Simulation summary

Ir₅Rh₄Co(101) slab (P4/mmm, No. 123), 10.6 Å thick by r²SCAN -> density of states within about 0.2 eV of the Fermi level 1.163 states/eV per atom, spin polarisation near the Fermi level 0.32 %, largest spin moment on one atom 2.088 μB